DFT results

crystal & symmetry & method & remark & E_form [eV atom⁻¹] \\
\hline
ordered Cd0.5Zn0.5O & Cmc21, orthorhombic & WC & doubtful: it includes the strain energy of another functional's geometry & -1.30 \\
Ga4GeSb2Te & I-42m, tetragonal & r²SCAN & - & -0.23 \\
FeH6MgRb2 & P-3m1, trigonal & AM05 & - & -0.30 \\
SeTe2 & R3m, rhombohedral & MACE-MPA-0+D3(BJ) (machine-learned potential) & - & 0.02 \\
KAg2PSe4 & I-42m & MS0 & doubtful: it includes the strain energy of another functional's geometry & -0.41 \\
GeTaY & P4/nmm, tetragonal & DFT-LDA & doubtful: it includes the strain energy of another functional's geometry & -0.64 \\
Ba2IrO6 & Fm-3m & GGA-PBEsol & - & -1.68 \\
Bi3InTe6 & Cmc21 & DFT-LDA & doubtful: it includes the strain energy of another functional's geometry & -0.10 \\
CrMn4Ta & Amm2, orthorhombic & GGA-PBEsol & - & 0.01 \\
Co2FeRh & I-4m2, tetragonal & r²SCAN & - & -0.04 \\
BaBiHMg & P4/nmm, tetragonal & r2SCAN+SOC & doubtful: it includes the strain energy of another functional's geometry & -0.77 \\
O6Ra2SbSc & Fm-3m, cubic & GGA-PBEsol & - & -2.68 \\